We ran r²SCAN+rVV10 on a film of cubic ScPd3 (100) on cubic MgSe (100) and found that its shortest distance across is 2.86 Å and its interface dipole is 0.89 eV. We ran r²SCAN+rVV10 on a film of bcc Na (110) on cubic Gd2O3 (110) and found that its shortest distance across is 2.21 Å and its interface dipole is 1.46 eV. When a film of tetragonal MoO2 (100) on cubic Ge (100) is calculated with r²SCAN+rVV10, the shortest distance across is 1.86 Å and the interface dipole is 1.54 eV. When a film of C15 PrMg2 (110) on orthorhombic K2Se3 (100) is calculated with r²SCAN+rVV10, the shortest distance across is 2.43 Å and the interface dipole is -1.59 eV. We ran r²SCAN+rVV10 on a film of cubic Fe (110) on rhombohedral KPrS2 (10-14) and found that its shortest distance across is 2.36 Å and its interface dipole is 1.91 eV. When a film of TaN (11-20) (P-6m2) on ferroelectric orthorhombic ZrO2 (210) is calculated with r²SCAN+rVV10, the shortest distance across is 1.96 Å and the interface dipole is 1.52 eV. We ran r²SCAN+rVV10 on Pnma PdSi(111) on F-43m GaSb(110) and found that its shortest distance across is 2.56 Å and its interface dipole is 0.08 eV. We ran r²SCAN+rVV10 on a film of tetragonal Sn (100) on rhombohedral CdCN2 (01-12) and found that its shortest distance across is 2.75 Å and its interface dipole is -0.01 eV. We ran r²SCAN+rVV10 on a film of delafossite PtCoO2 (01-12) on trigonal BaZnO2 (01-12) and found that its shortest distance across is 1.95 Å and its interface dipole is 1.44 eV. When a film of cubic CoSi (110) on cubic GaP (110) is calculated with r²SCAN+rVV10, the shortest distance across is 2.19 Å and the interface dipole is 0.43 eV. When a film of cubic Co2MnSi (111) on rock-salt SrPo (100) is calculated with r²SCAN+rVV10, the shortest distance across is 2.70 Å. When a film of tetragonal TiGa3 (112) on 4H SiC (11-20) is calculated with r²SCAN+rVV10, the shortest distance across is 2.07 Å and the interface dipole is -0.85 eV.